Computed values

Al₅As₃Sb₂ [R3m] | r2SCAN-L | computed band gap 0.9 eV
PbTa₃S₆ [P6₃/mcm], neutral Pb-on-S antisite defect, 40-atom supercell, referenced to the pure elements | GGA-PBEsol | defect formation enthalpy ΔHf 3.5 eV
GaInMo₂O₈ [C2] | MACE-MPA-0 (machine-learned potential) | incompressibility 88 GPa
BiZnAg [C2/m], Sb replacing Zn, 1-in-8 replacement | r²SCAN | a 8.139 angstrom | unit cell dimension b 4.619 angstrom | lattice parameter c 8.381 angstrom | mean dopant-site bond length (CN = 8) 2.988 angstrom | lattice volume change on a per-atom basis 3.315 %
Ga₃BAs₄ [P1], Si replacing B, 1-in-4 replacement | GGA-PBEsol | substitution energy -0.4 eV
scandium aluminate perovskite, C replacing O (site 1 of 2), dopant: C, 8.33% | DD-RSH-CAM (remark: doubtful) | computed largest eigenvalue gap in the neighborhood of the Fermi level 2.976 eV
AuYbSb [P6₃mc] | r2SCAN+D4+SOC (remark: doubtful: the average over energy may be far from the value at the Fermi level itself, and can even change the other way) | mean density of states in a window of roughly ±0.2 eV centred on EF 1.557 states/eV per atom
Ni₉GeSb₂ [P4/mmm], Pt replacing Ni (site 4 of 4), dopant: Pt, 5.56% | r²SCAN | mean density of states in a window of roughly ±0.4 eV centred on EF 0.677 states/eV per atom